Simulation summary

compound & space group & theory & volume [A^3/atom] \\
\hline
PtSiO4 & P-3 & DFT-r2SCAN & 14 \\
Zn3Ni2Al3S8 & P-4 & DFT-r2SCAN & 18 \\
Sc4Si3 & P21/c & DFT-r2SCAN & 19 \\
Au4MoO4 & P2/c & DFT-r2SCAN & 15 \\
Cr6C & C2/m & DFT-r2SCAN & 12 \\
Sr3Au2O4 & P-3m1 & DFT-r2SCAN & 21 \\
W2Re3C5 & P-6m2 & DFT-r2SCAN & 10 \\
Ir2Zn3Sn5 & P3 & DFT-r2SCAN & 22 \\